Crystal & Case & Method & Remark & Result \\
\hline
H-Ge(111) surface with each top Ge atom singly terminated & etch step (*Ge)3Ge(NH2) + H2O(g) → (*Ge)2Ge(NH2)(OH) + *GeH (H2O breaking the Ge-Ge back bond), simulation box with 1.25 nm² in-plane area & r2SCAN+rVV10 & - & vibrational zero-point correction to ΔE‡ with respect to the pre-reaction adsorption complex -0.11 eV; zero-point correction to the barrier measured from the separated reactants -0.04 eV; ΔZPE for reactant adsorption 0.07 eV; zero-point energy correction to the reaction energy relative to the separated reactants 0.02 eV \\
otherwise clean (110)-oriented AlSb surface & reaction CH3* + H* → CH4(g) (recombinative desorption) at two bonded surface atoms (Al-CH3 and Sb-H), slab model with a 1.61 nm² lateral cell & r2SCAN+rVV10 & - & ZPVE correction to the activation barrier -0.04 eV; ΔE$_{ZPE}$ of the reaction, with the products at infinite separation 0.07 eV \\
clean GaAs (110) & reaction CBr4(g) → CBr3* + Br* (dissociative adsorption; CBr3 goes to the As atom and Br to the Ga atom) at two top atoms that face each other across a trough (bare Ga and bare As), slab model with a 1.35 nm² lateral cell & r2SCAN+rVV10 & - & ΔE$_{ZPE}$ of the intrinsic activation barrier (adsorbed state → TS) -0.03 eV; difference in zero-point energy between the transition state and the separated reactants -0.02 eV; zero-point correction to E$_{ads}$ before reaction 0.01 eV; ZPE correction to the reaction energy, separated reactants → product 0.01 eV \\
Si(110), with one H on each top Si atom & etch step Cl2(g) → Cl (on the site's neighbour Si) + Cl (on the site's own Si), with the surface's Si-Si parted (the first reaction of Cl2 near the Si-Si back bond of (*Si)(*SiH)2SiH), 1.25 nm² cell & r2SCAN+rVV10 & - & vibrational zero-point correction to ΔE‡ with respect to the pre-reaction adsorption complex 0.00 eV; zero-point correction to the barrier measured from the separated reactants 0.01 eV; ΔZPE for reactant adsorption 0.01 eV; zero-point energy correction to the reaction energy relative to the separated reactants 0.06 eV \\
α-cristobalite SiO$_{2}$(101) surface with 4.9 single silanols/nm² & etch step (*CH2)SiF(CH3)2 + H2O(g) → *CH3 + SiF(CH3)2(OH)(g) (H2O breaking the last Si-C back bond), simulation box with 1.63 nm² in-plane area & r2SCAN+rVV10 & - & vibrational zero-point correction to ΔE‡ with respect to the pre-reaction adsorption complex -0.13 eV; zero-point correction to the barrier measured from the separated reactants -0.02 eV; ΔZPE for reactant adsorption 0.11 eV; change in zero-point energy from isolated reactants to isolated products 0.04 eV \\
bare (0001) face of alpha-phase Al$_{2}$O$_{3}$ & etch step SF6(g) → 3 F (each on 1 Al) + SF3 (near the surface, with no covalent bond to it), where the SF3 is held as a cation (SF6 breaking its S-F bond), periodic surface cell, 1.37 nm² in area & r2SCAN+rVV10 & the saddle may be that of another motion & change in zero-point energy from the adsorbed state to the transition state -0.16 eV; ΔZPE‡ (separated reactants → TS) -0.14 eV \\
La$_{2}$O$_{3}$ (0001) (hexagonal, hydroxylated, 10.0 OH/nm²) & reaction O-H* + SiH3(NiPr2) → O-SiH3* + HNiPr2 (first ligand exchange), slab model with a 1.20 nm² lateral cell & r2SCAN+rVV10 & - & ΔE$_{ZPE}$ of the intrinsic activation barrier (adsorbed state → TS) -0.09 eV; difference in zero-point energy between the transition state and the separated reactants -0.04 eV; zero-point correction to E$_{ads}$ before reaction 0.05 eV; zero-point correction to ΔE$_{rxn}$, from the separated reactants to the separated products 0.03 eV \\
clean InN(11-20) & reaction Al(CH3)3(g) → Al(CH3)2* + CH3* (dissociative adsorption; Al(CH3)2 goes to the N atom and CH3 to the In atom) at two bonded surface atoms (bare In and bare N), 1.40 nm² cell & r2SCAN+rVV10 & the saddle covers only part of the step; the saddle may be that of another motion & ΔE$_{ZPE}$ of the intrinsic activation barrier (adsorbed state → TS) -0.07 eV; difference in zero-point energy between the transition state and the separated reactants 0.02 eV \\